Simulation summary

orthorhombic BaO3 (Aea2, No. 41) / PBE0 / magnetic moment per atom: 0.00 μ_B/atom
monoclinic Al2Cu2STe3 (C2, No. 5) / r2SCAN / magnetic moment per atom: 0.00 μ_B/atom
trigonal Fe4K2O7 (P-31m, No. 162) / r²SCAN+U / magnetic moment per atom: 0.00 μ_B/atom
monoclinic NbSe5 (C2/m, No. 12) / rev-vdW-DF2 / magnetic moment per atom: 0.00 μ_B/atom
tetragonal BeMgO4Zn2 (I-42m, No. 121) / r2SCAN / magnetic moment per atom: 0.00 μ_B/atom
tetragonal AgBaIn2Sn (I4mm, No. 107) / r2SCAN / magnetic moment per atom: 0.00 μ_B/atom
Rb2MgSnTe4 (I-42m) / r²SCAN+rVV10 / magnetic moment per atom: 0.00 μ_B/atom
CsSbF6 (R-3) / optB86b-vdW / magnetic moment per atom: 0.00 μ_B/atom
tetragonal O8ScV2Y (I-4m2, No. 119) / r2SCAN / magnetic moment per atom: 0.00 μ_B/atom
hexagonal NiScSn (P-62m, No. 189) / r2SCAN / magnetic moment per atom: 0.00 μ_B/atom
tetragonal F5LiTl4 (I4/m, No. 87) / r2SCAN / magnetic moment per atom: 0.00 μ_B/atom
trigonal ordered Mg0.5Zn0.5O (P3m1, No. 156) / B3LYP / magnetic moment per atom: 0.00 μ_B/atom
tetragonal BaSSe2 (P-421m, No. 113) / r2SCAN / magnetic moment per atom: 0.00 μ_B/atom
tetragonal CaSn4Te5 (I4/mmm, No. 139) / r²SCAN+rVV10 / magnetic moment per atom: 0.00 μ_B/atom
zinc blende CdTe / r²SCAN+rVV10 / magnetic moment per atom: 0.00 μ_B/atom
rhombohedral AlPSZn (R3m, No. 160) / PBEsol / magnetic moment per atom: 0.00 μ_B/atom
monoclinic Cr3O24Ta8 (P2/m, No. 10) / r²SCAN+U (remark: the magnetic order is undecided) / magnetic moment per atom: 0.08 μ_B/atom
tetragonal B2MoTa2 (P4/mbm, No. 127) / r2SCAN / magnetic moment per atom: 0.00 μ_B/atom
monoclinic MgSb4Se7 (C2/m, No. 12) / r²SCAN+rVV10 / magnetic moment per atom: 0.00 μ_B/atom
hexagonal As7Lu2Ni12 (P-6, No. 174) / r2SCAN / magnetic moment per atom: 0.00 μ_B/atom
RbScTe2 (R-3m) / HSE06 / magnetic moment per atom: 0.00 μ_B/atom
orthorhombic AlAsSZn (Pca21, No. 29) / r²SCANh / magnetic moment per atom: 0.00 μ_B/atom
hexagonal Ag2BaZn3 (P6/mmm, No. 191) / r2SCAN / magnetic moment per atom: 0.00 μ_B/atom
rhombohedral BiCuP2Se6 (R-3, No. 148) / r²SCAN+rVV10 / magnetic moment per atom: 0.00 μ_B/atom